Calculated properties

| Compound | System | Method | Remark | Interatomic distance across the newly formed Si–O bond in the relaxed product [Å] | Interatomic distance across the newly formed H–Si bond in the relaxed product [Å] |
|---|---|---|---|---|---|
| dried amorphous SiO2, with strained, exposed Si and 1.4 free OH per nm² | reaction Si3H8 → SiH(SiH3)2* + H* (opening one of the surface's Si-O bonds), 1.45 nm² cell | r2SCAN+rVV10 | one patch of a glass that a learned potential made; the slab has a lower form | 1.67 | 1.45 |